{"compound": "Pd5AlP", "space_group": "#123", "method": "r²SCAN", "D_calc [g/cc]": 9.55, "ΔE vs. competing phases [meV/atom]": -31, "cohesive energy [eV atom⁻¹]": 4.60, "density of states at the Fermi energy [per eV per atom]": 0.13}
{"compound": "La2LuTh", "space_group": "#164", "method": "GGA-PBEsol", "ρ(300 K) [micro-ohm cm]": 61.1}
{"compound": "Hf3Mo3GeAs2", "space_group": "#189", "method": "r²SCAN", "cell volume per atom [A^3/atom]": 16.9}
{"compound": "alpha-MoB2", "space_group": "#191", "method": "r²SCAN", "net spin moment [μB per atom]": 0.00}
{"compound": "AgMoO2(AsO4)", "space_group": "#33", "method": "r²SCAN", "D_calc [g/cc]": 5.05, "ΔE vs. competing phases [meV/atom]": 0, "cohesive energy [eV atom⁻¹]": 4.63}
{"compound": "RbLu2F7", "space_group": "#65", "method": "r²SCAN", "cell volume per atom [A^3/atom]": 16.4}
{"compound": "LaBiO2Te", "space_group": "#12", "method": "r²SCAN+rVV10", "cell volume per atom [A^3/atom]": 21.0}
{"compound": "La2CeO4Se", "space_group": "#123", "method": "HSE06", "calculated E_gap [eV]": 2.06}
{"compound": "D023 HfAl3", "method": "r²SCAN", "net spin moment [μB per atom]": 0.00}
{"compound": "ZrSnTe", "space_group": "#129", "method": "phonons alone in r²SCAN, at 300 K", "r2SCAN electron mean free path at 300 K [nm]": 15.8}
{"compound": "BaNiCuP2", "space_group": "I-4m2", "system": "wavelength: 633, thickness: 10", "method": "PBEsol, for the best-conducting or the mean polarisation", "remark": "above a zero of ε1 at 1.69 eV that is too damped to count", "E_pl of the lowest plasmon mode (best-conducting or average polarization) [eV]": 12.41}
{"compound": "Li2TiS3", "space_group": "#70", "method": "DD-r²SCANH", "calculated E_gap [eV]": 1.61}